Calculated properties

Compound & Case & Functional & Remark & Result \\
\hline
α-cristobalite SiO2(101) with 4.9 single silanols per nm² & band of the rock of CH3 bonded to Si (mixed with the antisymmetric Si-C stretch of CH3 bonded to Si; the 3rd highest in wavenumber of 3 such; one mode per cell) at the reacting site after the step O-H* + SiMe3(OMe) → O-SiMe2(OMe)* + CH4, 1.6 nm² cell & rev-vdW-DF2 & such values missed their lab check in r2SCAN+rVV10; the product may have lower forms; less sure, as it couples to atoms that were held & vibrational frequency in the harmonic approximation 678 1/cm \\
silicon diffusion along the Σ5 (310)[001] symmetric tilt grain boundary in fcc rhodium & - & DFT (PBEsol) & the same calculation in r2SCAN missed its lab check; may depend on the cell's width & total activation energy for diffusion along [001] 1.76 eV; total activation energy for diffusion along [1$\bar{3}$0] 2.10 eV; activation energy difference relative to bulk diffusion, along the easiest direction -1.48 eV; minimum Q$_{gb}$ plus segregation energy, relative to lattice diffusion -2.19 eV \\
Si–Si bond cleavage in SiH$_{2}$(OH)-SiH$_{3}$ (a cluster model of silicon) via acid hydrolysis with aqueous H$_{3}$O⁺ & microsolvated by 3 additional H2O, c(etchant) = 1 mol/L, direct path without an adduct & LC-ωPBE-D3(BJ)/SMD//B3LYP-D4 & this method missed its lab check; the change with temperature is unreliable; probably too high, as the hydronium must stay beside the bond & decadic logarithm of the Eyring–Polanyi rate per bond in s⁻¹ at 80 °C with etchant at 1 mol dm⁻³ -13.7; decadic logarithm of the Eyring–Polanyi rate per bond in s⁻¹ at 160 °C with etchant at 1 mol dm⁻³ -10.6 \\
dissociation of Ir(acac)3* into Ir(acac)2* and acac* on Ir(111) with 15.5 preadsorbed Zn atoms per nm² & 1.61 nm² cell, acac: acetylacetonate & r2SCAN+rVV10//rev-vdW-DF2 & the same calculation in rev-vdW-DF2 missed its lab check on clean surfaces' barriers & forward barrier E$_{a}$,fwd, referenced to the adsorbed reactant 1.78 eV; transition-state level on the energy profile, with the gas-phase reactant as zero 1.14 eV \\